Computed values

Q: What does r²SCAN give for orthorhombic La4GaSi3 (lanthanum gallium silicide) (Pmm2, No. 25)?
A: The elastic tensor component C11 is 122 GPa, the elastic tensor component C12 is 38.5 GPa, the elastic tensor component C13 is 28.5 GPa, the elastic tensor component C22 is 112 GPa, the elastic tensor component C23 is 45.6 GPa and the elastic tensor component C33 is 117 GPa.

Task: estimate the r²SCAN result for cubic EuZn13 intermetallic (Fm-3c, No. 226).
Answer: elastic tensor component C11 182 GPa, elastic tensor component C12 40.2 GPa and elastic tensor component C44 50.1 GPa

Q: What does r²SCAN give for monoclinic Sc6CO2N3 (C2/m, No. 12)?
A: The elastic tensor component C11 is 404 GPa, the elastic tensor component C12 is 96.5 GPa, the elastic tensor component C13 is 91.0 GPa, the elastic tensor component C22 is 407 GPa, the elastic tensor component C23 is 92.4 GPa and the elastic tensor component C33 is 410 GPa.

Task: estimate the r2SCAN+rVV10 result for triclinic C20H12N2O2 (P-1, No. 2).
Answer: elastic tensor component C44 4.2 GPa, elastic tensor component C55 8.6 GPa, elastic tensor component C66 9.6 GPa, elastic tensor component C14 -0.4 GPa, elastic tensor component C15 1.1 GPa and elastic tensor component C16 -0.3 GPa

Task: estimate the r2SCAN+rVV10 result for hexagonal SrTa3Se6 (strontium tantalum selenide) (P6_3/mcm, No. 193).
Answer: elastic tensor component C11 145 GPa, elastic tensor component C12 40.3 GPa, elastic tensor component C13 27.3 GPa, elastic tensor component C33 89.4 GPa and elastic tensor component C44 25.0 GPa

Q: What does r2SCAN+rVV10 give for triclinic C10H12FeN6O2PdS4 (P-1, No. 2)?
A: The elastic tensor component C11 is 19.4 GPa, the elastic tensor component C12 is 11.9 GPa, the elastic tensor component C13 is 10.0 GPa, the elastic tensor component C22 is 28.1 GPa, the elastic tensor component C23 is 20.4 GPa and the elastic tensor component C33 is 31.4 GPa.

Q: What does r2SCAN+rVV10 give for tetragonal TaCl4F (I-4, No. 82)?
A: The elastic tensor component C11 is 20.6 GPa, the elastic tensor component C12 is 6.2 GPa, the elastic tensor component C13 is 6.9 GPa, the elastic tensor component C33 is 18.0 GPa, the elastic tensor component C44 is 5.9 GPa and the elastic tensor component C66 is 8.8 GPa.

Task: estimate the r²SCAN result for orthorhombic BaSr2Au4 intermetallic (Immm, No. 71).
Answer: elastic tensor component C11 61.7 GPa, elastic tensor component C12 35.7 GPa, elastic tensor component C13 26.5 GPa, elastic tensor component C22 71.9 GPa, elastic tensor component C23 40.6 GPa and elastic tensor component C33 80.4 GPa

Q: What does r²SCAN give for orthorhombic Sc2Ni2Ge (scandium nickel germanide) (Immm, No. 71)?
A: The elastic tensor component C44 is 23.2 GPa, the elastic tensor component C55 is 26.9 GPa and the elastic tensor component C66 is 80.9 GPa.

Q: What does r²SCAN give for orthorhombic La2CoRu2 intermetallic (Immm, No. 71)?
A: The elastic tensor component C44 is 5.9 GPa, the elastic tensor component C55 is 2.1 GPa and the elastic tensor component C66 is 12.7 GPa.

Q: What does r2SCAN+rVV10 give for rhombohedral Ba2SbI (R-3m, No. 166)?
A: The elastic tensor component C11 is 45.2 GPa, the elastic tensor component C12 is 14.1 GPa, the elastic tensor component C13 is 16.9 GPa, the elastic tensor component C33 is 29.5 GPa, the elastic tensor component C44 is 17.4 GPa and the elastic tensor component C14 is 6.2 GPa.

Task: estimate the r²SCAN result for tetragonal BaNd2FeS5 (barium neodymium iron sulfide) (I4/mcm, No. 140).
Answer: elastic tensor component C11 111 GPa, elastic tensor component C12 47.8 GPa, elastic tensor component C13 41.4 GPa, elastic tensor component C33 117 GPa, elastic tensor component C44 39.0 GPa and elastic tensor component C66 43.0 GPa

Task: estimate the r²SCAN result for monoclinic Sc6Pt5Ga intermetallic (P2/m, No. 10).
Answer: elastic tensor component C44 40.2 GPa, elastic tensor component C55 26.8 GPa, elastic tensor component C66 57.7 GPa, elastic tensor component C15 -0.6 GPa, elastic tensor component C25 0.1 GPa and elastic tensor component C35 2.0 GPa

Q: What does r²SCAN give for monoclinic YCoC2 (yttrium cobalt carbide) (Cc, No. 9)?
A: The elastic tensor component C44 is 78.3 GPa, the elastic tensor component C55 is 77.4 GPa, the elastic tensor component C66 is 118 GPa, the elastic tensor component C15 is 5.0 GPa, the elastic tensor component C25 is -2.7 GPa and the elastic tensor component C35 is 6.0 GPa.

Task: estimate the r²SCAN result for cubic LaRhF6 (lanthanum rhodium fluoride) (Fm-3m, No. 225).
Answer: elastic tensor component C11 210 GPa, elastic tensor component C12 20.3 GPa and elastic tensor component C44 8.9 GPa

Task: estimate the r2SCAN+rVV10 result for (C2H6OS)(CH2Cl2) (P-1).
Answer: elastic tensor component C11 17.2 GPa, elastic tensor component C12 6.8 GPa, elastic tensor component C13 7.6 GPa, elastic tensor component C22 20.7 GPa, elastic tensor component C23 3.7 GPa and elastic tensor component C33 19.6 GPa

Task: estimate the r²SCAN result for monoclinic Rh5Pt7 intermetallic (C2/m, No. 12).
Answer: elastic tensor component C44 127 GPa, elastic tensor component C55 120 GPa, elastic tensor component C66 125 GPa, elastic tensor component C15 -1.0 GPa, elastic tensor component C25 -0.5 GPa and elastic tensor component C35 -1.6 GPa

Task: estimate the r²SCAN result for tetragonal RhIr3Al4 intermetallic (I4/mmm, No. 139).
Answer: elastic tensor component C11 411 GPa, elastic tensor component C12 136 GPa, elastic tensor component C13 179 GPa, elastic tensor component C33 367 GPa, elastic tensor component C44 137 GPa and elastic tensor component C66 91.4 GPa

Q: What does r2SCAN+U give for triclinic Na2MnP2O7 (P-1, No. 2)?
A: The elastic tensor component C11 is 110 GPa, the elastic tensor component C12 is 16.0 GPa, the elastic tensor component C13 is 34.3 GPa, the elastic tensor component C22 is 78.6 GPa, the elastic tensor component C23 is 31.4 GPa and the elastic tensor component C33 is 117 GPa.

Task: estimate the r2SCAN+rVV10 result for Ba2AuBi2 (C2/m).
Answer: elastic tensor component C46 2.6 GPa

Q: What does r2SCAN+U+rVV10 give for CoMnO4 (C2/m)?
A: The elastic tensor component C46 is -48.0 GPa.

Task: estimate the r²SCAN result for monoclinic Ca2Pt2Zn3Ga intermetallic (Cm, No. 8).
Answer: elastic tensor component C46 1.6 GPa

Q: What does r²SCAN give for orthorhombic Cu2ZnO3 (copper zinc oxide) (Pmmn, No. 59)?
A: The elastic tensor component C44 is 26.0 GPa, the elastic tensor component C55 is 50.9 GPa and the elastic tensor component C66 is 83.4 GPa.

Task: estimate the r²SCAN result for monoclinic Cu6Zn2Al intermetallic (C2/m, No. 12).
Answer: elastic tensor component C46 -7.1 GPa

Task: estimate the r2SCAN+U result for monoclinic CsCoF3 (cesium cobalt fluoride) (C2/m, No. 12).
Answer: elastic tensor component C44 18.9 GPa, elastic tensor component C55 19.3 GPa, elastic tensor component C66 21.6 GPa, elastic tensor component C15 -0.9 GPa, elastic tensor component C25 0.4 GPa and elastic tensor component C35 0.3 GPa

Q: What does r2SCAN+rVV10 give for monoclinic TcSO6F (P2_1/c, No. 14)?
A: The elastic tensor component C11 is 25.6 GPa, the elastic tensor component C12 is 6.1 GPa, the elastic tensor component C13 is 6.8 GPa, the elastic tensor component C22 is 27.8 GPa, the elastic tensor component C23 is 12.0 GPa and the elastic tensor component C33 is 43.4 GPa.

Q: What does r2SCAN+rVV10 give for monoclinic OsSe2Br12 (C2/m, No. 12)?
A: The elastic tensor component C44 is 7.3 GPa, the elastic tensor component C55 is 8.1 GPa, the elastic tensor component C66 is 3.0 GPa, the elastic tensor component C15 is 4.4 GPa, the elastic tensor component C25 is -1.4 GPa and the elastic tensor component C35 is -4.1 GPa.

Task: estimate the r2SCAN+rVV10 result for orthorhombic LuSBr (Pmmn, No. 59).
Answer: elastic tensor component C44 13.4 GPa, elastic tensor component C55 14.6 GPa and elastic tensor component C66 28.6 GPa

Task: estimate the r²SCAN result for tetragonal Ti5Zn4Ga intermetallic (P4/mmm, No. 123).
Answer: elastic tensor component C11 208 GPa, elastic tensor component C12 51.1 GPa, elastic tensor component C13 92.3 GPa, elastic tensor component C33 170 GPa, elastic tensor component C44 110 GPa and elastic tensor component C66 46.0 GPa

Task: estimate the r2SCAN+rVV10 result for monoclinic Sr4AuBi2Sb2 (strontium gold bismuth antimonide) (C2/m, No. 12).
Answer: elastic tensor component C44 15.7 GPa, elastic tensor component C55 19.9 GPa, elastic tensor component C66 7.1 GPa, elastic tensor component C15 5.4 GPa, elastic tensor component C25 -3.7 GPa and elastic tensor component C35 -0.2 GPa

Task: estimate the r²SCAN result for tetragonal VPd9Zn2 intermetallic (P4/mmm, No. 123).
Answer: elastic tensor component C11 214 GPa, elastic tensor component C12 162 GPa, elastic tensor component C13 154 GPa, elastic tensor component C33 209 GPa, elastic tensor component C44 81.7 GPa and elastic tensor component C66 87.3 GPa

Q: What does r2SCAN+rVV10 give for cubic Sr6Si2NF (Fm-3m, No. 225)?
A: The elastic tensor component C11 is 102 GPa, the elastic tensor component C12 is 17.7 GPa and the elastic tensor component C44 is 34.1 GPa.